Simulation summary

BaF6Sc (R-3m); r²SCAN; unscreened plasma energy of free electrons: 1.10 eV; least unscreened plasma energy over polarisations: 0.36 eV; lowest plasmon: 1.51 eV; width of clear window above plasmon: 6.67 eV; sunlight absorbed by an opaque piece: 81 %; daylight through a 10 nm film: 99 %
Np2S6Zr (C2/m); r²SCAN+rVV10; computed least direct gap: 1.06 eV; computed band gap with spin-orbit coupling: 0.94 eV